DFT results

Task: estimate the r2SCAN meta-GGA result for a vacancy of Si next to interstitial H in zinc-blende SiGe (space group F-43m) (an ordered alloy, net spin 0 μB at charge +1 and 1 μB at charge 0) (remark: one charge would lose its carrier to a band; such values missed their lab check).
Answer: reorganization energy in charge state +1, from the optimized geometry of charge state 0 0.07 eV, mean number of phonons emitted (Huang–Rhys factor) on relaxing in charge state +1 from the charge 0 geometry 7.5, effective mode energy in charge state +1, one-dimensional +1/0 configuration coordinate 9 meV, reorganization energy in charge state 0, from the optimized geometry of charge state +1 0.07 eV, mean number of phonons emitted (Huang–Rhys factor) on relaxing in charge state 0 from the charge +1 geometry 7.9 and effective mode energy in charge state 0, one-dimensional +1/0 configuration coordinate 9 meV

Q: What does HSE06 hybrid DFT give for the complex formed by a missing indium atom and a nitrogen-for-oxygen substitution in cubic indium(III) oxide (6-fold O-coordinated In site, mean distance 2.19 Å, total magnetic moment 1 μB for q = +3 and 0 μB for q = +2) (remark: it has rearranged away from the named sites; one charge is never the lowest (negative U); the same atoms are lower as another defect; from an extrapolated curve; such values missed their lab check)?
A: The reorganization energy in charge state +3, from the optimized geometry of charge state +2 is 0.91 eV and the mean number of phonons emitted (Huang–Rhys factor) on relaxing in charge state +3 from the charge +2 geometry is 29.

Q: What does r2SCAN meta-GGA give for the complex formed by oxygen at an interstitial site and a missing silicon atom in 4H-silicon carbide (quasi-cubic (k) Si site, total magnetic moment 1 μB for q = -1 and 0 μB for q = -2, metastable configuration for q = -1) (remark: the same atoms are lower as another defect; such values missed their lab check)?
A: The reorganization energy in charge state -1, from the optimized geometry of charge state -2 is 0.33 eV, the mean number of phonons emitted (Huang–Rhys factor) on relaxing in charge state -1 from the charge -2 geometry is 4.7, the effective mode energy in charge state -1, one-dimensional -1/-2 configuration coordinate is 61 meV, the reorganization energy in charge state -2, from the optimized geometry of charge state -1 is 0.32 eV, the mean number of phonons emitted (Huang–Rhys factor) on relaxing in charge state -2 from the charge -1 geometry is 4.6 and the effective mode energy in charge state -2, one-dimensional -1/-2 configuration coordinate is 61 meV.

Task: estimate the r2SCAN meta-GGA result for the complex formed by hydrogen at an interstitial site and an aluminum-for-zirconium substitution in HfZrO4 (HZO) (space group No. 7) (total magnetization (μB): 0 for q = 0, 1 for q = -1) (remark: one charge is never the lowest (negative U); one charge would lose its carrier to a band; from an extrapolated curve; such values missed their lab check).
Answer: reorganization energy in charge state -1, from the optimized geometry of charge state 0 0.84 eV and mean number of phonons emitted (Huang–Rhys factor) on relaxing in charge state -1 from the charge 0 geometry 22